## amorphous SiO2 with 4.1 OH per 100 Å² of surface, reaction O-[C6H15Si]* + HfCp(NMe2)3 → O-Hf(C5H5)(NMe2)2* + [C6H15Si]NMe2 (HfCp(NMe2)3 = (cyclopentadienyl)tris(dimethylamido)hafnium) at a full inhibitor layer of butyl(dimethylamino)dimethylsilane (bound by SiMe2(nBu)(NMe2) + H* → SiC6H15* + C2H7N; 2.1 per nm²), less one molecule per cell,, lateral cell area: 1.45 nm²
ωB97M-V//r²SCAN+rVV10 results
remark: not checked against measurements; from a constrained structure, not a true saddle; one patch of a glass that a learned potential made; the slab has a lower form
saddle-point energy relative to the isolated reactants: 0.52 eV
energy barrier with respect to the adsorbed state: 1.60 eV